Simulation summary

Formula, Space group, Case, experiment, Method, Remark, Surface energy σ [J/m2]
wolframite-type magnesium tungstate, -, "(010) surface, 11.5 Å slab", -, PBEsol, doubtful: it includes the strain energy of another functional's geometry, 0.65
B2 AlPd, Pm-3m, "(110) surface, 6.5 Å slab", -, PBE, doubtful: it includes the strain energy of another functional's geometry, 1.16
ZrTi3O8, Cmmm, "(010) surface, 10.0 Å slab", -, r2SCAN+rVV10, -, 1.19
alpha-cristobalite silica, -, "(100) surface, 5.0 Å slab", "SiO2 (amorphous): mean surface energy = 0.259 J/m² (296 K, surface enthalpy, dried precipitated silica gel, heat of solution calorimetry)", BKS (force field), -, 1.91